Calculated properties

Calculations on Ti-adjacent fourfold vacancy in the HfO2 lattice at a Δμ(O) of −3.8 eV with VASP (PBEsol, Makov-Payne) yield a relaxation energy for the first trapped electron of 1.00 eV and an optical trap depth E_opt for the first electron of 2.70 eV.

With VASP (HSE06 single points, Freysoldt), we obtain for an uncomplexed titanium point defect in Y2O3 with μ(O) at −3.3 eV relative to its reference a relaxation energy for the first trapped electron of 1.00 eV, an optical trap depth E_opt for the first electron of 3.00 eV and a binding energy of 0.000 eV.